Simulation summary

BeO (space group P63/m), at 600 K by r²SCAN → frequency at which the normalised accumulated lattice thermal conductivity for 100 nm crystallites reaches 50% 230 1/cm, frequency at which the normalised accumulated lattice thermal conductivity for 100 nm crystallites reaches 90% 568 1/cm
InGeTe3 (space group P-31m), at 600 K by r2SCAN+rVV10 → frequency at which the normalised accumulated lattice thermal conductivity for 100 nm crystallites reaches 50% 32 1/cm, frequency at which the normalised accumulated lattice thermal conductivity for 100 nm crystallites reaches 90% 61 1/cm